First-principles data

Pd_Sc in ScSi(010) (Sc-terminated, top-plane site), c shortest, b longest axis (c < a < b) by rev-vdW-DF2 (remark: this method missed its lab check on pure metals) => Pd_Sc defect formation energy with chemical potentials from solid Pd and solid Sc 0.85 eV, impurity segregation energy, E(this site) − E(same site type 4.8 Å deep) -0.65 eV